Calculated properties

Q: What does DD-PBE0 on HSE06 geometries give for B on Mg's site next to a vacancy of Mg in MgO in Fm-3m (charge 0, spin 1/2, about Cs symmetry, nucleus: O with 6 Mg at 2.08 to 2.14 Å, 2.93 Å from the atom with the most spin, mean of 2 alike) (remark: HSE06, which gave the structure, may spread the hole too far)?
A: The isotropic ¹⁷O hyperfine coupling a is -2.44 MHz, the axial ¹⁷O hyperfine coupling b (A∥ = a + 2b) is -4.24 MHz, the quadrupole coupling eQVzz/h of ¹⁷O is -0.62 MHz and the net spin on the atom (in its Voronoi cell) is 0.022 electrons.

Task: estimate the PBEsol on HSE06 geometries result for a defect pair of a silicon atom occupying a zirconium lattice site and a fluorine atom occupying an oxygen lattice site in baddeleyite (zirconium dioxide) (charge 0, spin 1/2, on the O site with 4 Zr at a mean 2.21 Å, about C1 symmetry, nucleus: O with 3 Zr at 2.08 to 2.18 Å, 2.67 Å from the atom with the most spin) (remark: this charge is never the stable one).
Answer: isotropic ¹⁷O hyperfine coupling a -23.2 MHz, axial ¹⁷O hyperfine coupling b (A∥ = a + 2b) -3.12 MHz, quadrupole coupling eQVzz/h of ¹⁷O 0.75 MHz and net spin on the atom (in its Voronoi cell) 0.038 electrons

Q: What does r²SCAN on HSE06 geometries give for a defect pair of a missing lanthanum atom and a hafnium atom occupying a lanthanum lattice site in hexagonal lanthana (charge +1, spin 1/2, about C1 symmetry, nucleus: O with 1 O at 1.33 Å and 5 La at 2.75 to 2.95 Å, 1.33 Å from the atom with the most spin) (remark: a lower, rearranged state exists; in a test radical the isotropic part was over 25% off the all-electron value)?
A: The isotropic ¹⁷O hyperfine coupling a is -50.9 MHz and the axial ¹⁷O hyperfine coupling b (A∥ = a + 2b) is -65.9 MHz.

Q: What does PBEsol on HSE06 geometries give for a defect pair of a lanthanum atom occupying an aluminum lattice site and a germanium atom occupying an aluminum lattice site in alpha-aluminum oxide in No. 167 (charge 0, spin 1/2, about C1 symmetry, nucleus: O with 3 Al at 1.84 to 1.98 Å, 1 Ge at 2.15 Å and 1 La at 2.82 Å, 2.15 Å from the atom with the most spin) (remark: this charge is never the stable one)?
A: The isotropic ¹⁷O hyperfine coupling a is -123 MHz, the axial ¹⁷O hyperfine coupling b (A∥ = a + 2b) is -20.6 MHz, the quadrupole coupling eQVzz/h of ¹⁷O is 1.58 MHz and the net spin on the atom (in its Voronoi cell) is 0.134 electrons.

Q: What does PBEsol on HSE06 geometries give for a defect pair of a tantalum atom occupying a hafnium lattice site and a strontium atom occupying a hafnium lattice site in monoclinic hafnia (charge -2, spin 1/2, about C1 symmetry, nucleus: O with 3 Hf at 2.06 to 2.33 Å and 1 Ta at 2.29 Å, 2.29 Å from the atom with the most spin)?
A: The isotropic ¹⁷O hyperfine coupling a is 0.53 MHz, the axial ¹⁷O hyperfine coupling b (A∥ = a + 2b) is -3.45 MHz and the net spin on the atom (in its Voronoi cell) is 0.040 electrons.

Task: estimate the PBEsol on HSE06 geometries result for a defect pair of zinc on the gallium site and a tin atom occupying a gallium lattice site in monoclinic IGZO in No. 10 (Ga and Zn ordered in rows, charge +1, spin 1/2, about C1 symmetry, nucleus: O with 2 Ga at 1.90 to 2.15 Å and 2 Zn at 1.97 to 2.02 Å, 2.65 Å from the atom with the most spin).
Answer: isotropic ¹⁷O hyperfine coupling a -2.63 MHz, axial ¹⁷O hyperfine coupling b (A∥ = a + 2b) -6.96 MHz, quadrupole coupling eQVzz/h of ¹⁷O -2.35 MHz and net spin on the atom (in its Voronoi cell) 0.041 electrons

Task: estimate the PBEsol on HSE06 geometries result for a defect pair of a silicon atom occupying a gallium lattice site and a beryllium atom occupying a gallium lattice site in β-gallium(III) oxide in No. 12 (charge +1, spin 1/2, on the Ga site with 4 O at a mean 1.84 Å and the Ga site with 4 O at a mean 1.84 Å, about Cs symmetry, nucleus: O with 1 Be at 2.04 Å and 2 Ga at 2.06 Å, with the most spin).
Answer: isotropic ¹⁷O hyperfine coupling a -26.1 MHz, axial ¹⁷O hyperfine coupling b (A∥ = a + 2b) -96.0 MHz, quadrupole coupling eQVzz/h of ¹⁷O -8.53 MHz and net spin on the atom (in its Voronoi cell) 0.664 electrons

Q: What does HSE06 give for a defect pair of a tantalum atom occupying a hafnium lattice site and a strontium atom occupying a hafnium lattice site in HZO in No. 7 (polar orthorhombic phase, Hf and Zr in alternate (001) planes, charge -2, spin 1/2, about C1 symmetry, nucleus: O with 1 Ta at 2.02 Å, 2 Zr at 2.09 to 2.19 Å and 1 Sr at 2.48 Å, 2.02 Å from the atom with the most spin)?
A: The isotropic ¹⁷O hyperfine coupling a is 3.22 MHz, the axial ¹⁷O hyperfine coupling b (A∥ = a + 2b) is -2.42 MHz, the quadrupole coupling eQVzz/h of ¹⁷O is 1.23 MHz, the field-gradient asymmetry η is 0.84, the net spin on the atom (in its Voronoi cell) is 0.023 electrons and the net p spin on the atom (in its PAW sphere) is -0.002 electrons.

Task: estimate the HSE06 result for Mn on Ti's site in tetragonal SrTiO3 in I4/mcm (charge 0, spin 3/2, about C1 symmetry, nucleus: O with 1 Mn at 1.94 Å, 1 Ti at 1.94 Å and 3 Sr at 2.67 to 2.78 Å, 1.94 Å from the atom with the most spin) (remark: some of the distortion may be the host's own; its structure isn't quite that of the measured centre).
Answer: isotropic ¹⁷O hyperfine coupling a 0.73 MHz, axial ¹⁷O hyperfine coupling b (A∥ = a + 2b) 2.28 MHz, quadrupole coupling eQVzz/h of ¹⁷O -4.00 MHz, field-gradient asymmetry η 0.01, net spin on the atom (in its Voronoi cell) 0.008 electrons and net s spin on the atom (in its PAW sphere) -0.001 electrons

Task: estimate the r²SCAN on HSE06 geometries result for a defect pair of a zirconium atom occupying a silicon lattice site and a phosphorus atom occupying a silicon lattice site in quartz (silicon dioxide) in No. 154 (charge 0, spin 1/2, about C1 symmetry, nucleus: O with 1 Si at 1.63 Å and 1 P at 1.64 Å, 1.64 Å from the atom with the most spin) (remark: this charge is never the stable one; in a test radical the isotropic part was over 25% off the all-electron value).
Answer: isotropic ¹⁷O hyperfine coupling a -170 MHz and axial ¹⁷O hyperfine coupling b (A∥ = a + 2b) -22.4 MHz

Q: What does r²SCAN on HSE06 geometries give for a rhodium atom occupying a germanium lattice site in rutile germania (charge 0, spin 1/2, about D2h symmetry, nucleus: O with 2 Ge at 1.88 Å and 1 Rh at 1.93 Å, 1.93 Å from the atom with the most spin, mean of 2 alike) (remark: in a test radical the isotropic part was over 25% off the all-electron value)?
A: The isotropic ¹⁷O hyperfine coupling a is -11.5 MHz and the axial ¹⁷O hyperfine coupling b (A∥ = a + 2b) is -15.8 MHz.